Simulation summary

Formula  Case  Method  Remark  Result
nitrogen incorporated in place of oxygen in an amorphous Ga-Zn-O network (Ga-to-Zn ratio of 2 to 1)  averaged over sites  HISS  a learned potential made the glass; not checked against measurements, and a related check on crystals missed; a single hole may be bound too weakly  effective correlation energy U_eff 0.38 eV
Ga on Hf's site near the interface of amorphous HfO2 on amorphous InGa3Zn2O8  5.8 Å into the amorphous HfO2 from interface 2, at a site bonded to 7 O  TASK  one site in one model; includes a wider rearrangement of the stack; involves a charge at which the stack's own anions bond to each other; the same calculation in HSE06 missed its lab check  effective correlation energy U for defect charge q = 0 -1.35 eV
vacant O site near the boundary between non-crystalline ZrO$_2$ and non-crystalline SiO$_2$  1.4 Å deep in the a-SiO$_2$ layer measured from interface 2, bonded to 2 Si and 1 Zr  HISS  one site in one model; the same calculation in HSE06 missed its lab check  effective correlation energy U for defect charge q = +1 -1.08 eV
V_Ga near the HfO$_2$/GaN(0001) interface  0.9 Å into GaN from interface 1, Ga-polarity (0001) face of GaN touching HfO$_2$, 3 bonds to N and 1 to O  DFT-r2SCAN  one site in one model; includes a wider rearrangement of the stack; the same calculation in HSE06 missed its lab check  effective correlation energy U for defect charge q = -1 0.59 eV
a Si vacancy near the interface of SiO2 on relaxed Si0.5Ge0.5(001)  1.8 Å into the Si0.5Ge0.5 from interface 2, at a site bonded to 1 Ge + 1 O + 2 Si  DFT-HSE06  one site in one model; not converged with the cell's size; this method missed its lab check  effective correlation energy U for defect charge q = -1 0.45 eV
interstitial B near the interface of HfO2/SiO2 on Si(001) (model 2)  0.0 Å into the amorphous SiO2 from interface 3, the second interface of SiO2 with HfO2, bonded to 2 O at charge +3, bonded to 2 Hf + 1 O at charge -1  DFT-r2SCAN  one site in one model; includes a wider rearrangement of the stack; the defect moves or rebonds away from this site; not converged with the cell's size; its depth differs with its charge; the same calculation in HSE06 missed its lab check  effective correlation energy U for defect charge q = +2 -1.58 eV; effective correlation energy U for defect charge q = +1 4.71 eV
C-on-Si substitution near the interface of a nitrided SiO$_2$ layer on 4H-SiC(11$\bar{2}$0)  6.8 Å past interface 1 into 4H-SiC, position bonded to 4 carbon atoms  DFT-r2SCAN  one site in one model; the same calculation in HSE06 missed its lab check  effective correlation energy U for defect charge q = 0 4.14 eV
V_Al near the Si$_3$N$_4$/Al$_{0.25}$Ga$_{0.75}$N interface on the polar faces of Al$_{0.25}$Ga$_{0.75}$N  5.8 Å deep in Al$_{0.25}$Ga$_{0.75}$N, measured from interface 1 (metal-polar (0001) face of Al$_{0.25}$Ga$_{0.75}$N against Si$_3$N$_4$), 4 N neighbours  DFT-r2SCAN  one site in one model; the same calculation in HSE06 missed its lab check  effective correlation energy U for defect charge q = -1 -0.02 eV
V_Ga near the Al$_2$O$_3$/In$_{0.5}$Ga$_{0.5}$As(001) interface with As termination  5.4 Å from interface 1 toward the In$_{0.5}$Ga$_{0.5}$As bulk, top As-terminated (001) In$_{0.5}$Ga$_{0.5}$As/Al$_2$O$_3$ boundary, bonds to 4 As  DFT-r2SCAN  one site in one model; the defect moves or rebonds away from this site; the same calculation in HSE06 missed its lab check  effective correlation energy U for defect charge q = +2 -0.37 eV
V_Ga near the Al$_2$SiO$_5$/GaN(0001) interface  1.5 Å into the GaN from interface 2 (N-face (000$\bar{1}$) GaN against Al$_2$SiO$_5$), site bonded to 4 N  DFT-r2SCAN  one site in one model; the defect moves or rebonds away from this site; the same calculation in HSE06 missed its lab check  effective correlation energy U for defect charge q = +1 0.21 eV; effective correlation energy U for defect charge q = 0 -0.48 eV
Cu on Si's site near the interface of pseudomorphic Si0.75Ge0.25 on Si(001)  2.0 Å from interface 1 into the Si, bonded to 4 Si atoms  HISS  one site in one model  effective correlation energy U for defect charge q = 0 0.45 eV; effective correlation energy U for defect charge q = -1 0.46 eV; effective correlation energy U for defect charge q = -2 0.50 eV
P on Si's site near the interface of SiO2 on Si(001) (model 3)  1.5 Å from interface 2 in a-SiO$_2$, coordinated by 4 O  DFT-HSE06  one site in one model; includes a wider rearrangement of the stack; not converged with the cell's size; this method missed its lab check  effective correlation energy U for defect charge q = 0 -0.11 eV
vacant O site near the boundary between non-crystalline Y$_2$O$_3$ and non-crystalline SiO$_2$  2.7 Å from interface 1 in a-Y$_2$O$_3$, coordinated by 4 Y  DFT-HSE06  one site in one model; a nearby site is lower; a lower state of another sort isn't counted; this method missed its lab check  effective correlation energy U for defect charge q = 0 0.83 eV
near-interface O vacancy in HfO$_2$/GaAs(110)  site 0.0 Å inside GaAs from interface 1, where the upper (110) face of GaAs meets HfO$_2$, with 1 Ga and 1 Hf nearest neighbours  HISS  one site in one model; the same calculation in HSE06 missed its lab check  effective correlation energy U for defect charge q = +1 -0.16 eV; effective correlation energy U for defect charge q = 0 1.41 eV; effective correlation energy U for defect charge q = -1 0.00 eV
interstitial O defect in the near-interface region of an amorphous SiO$_2$/monolayer MoS$_2$ stack  7.8 Å into amorphous SiO$_2$ from interface 2, bonded to 1 O + 1 Si at charge 0 and to 2 Si at charge -2  TASK  one site in one model; the same calculation in HSE06 missed its lab check  effective correlation energy U for defect charge q = -1 -0.86 eV
an O vacancy near the interface of amorphous La2O3 on amorphous SiO2  3.1 Å into the amorphous La2O3 from interface 1, at a site bonded to 4 La  HISS  one site in one model; a charge may be bound only by the small cell; the same calculation in HSE06 missed its lab check  effective correlation energy U for defect charge q = 0 0.31 eV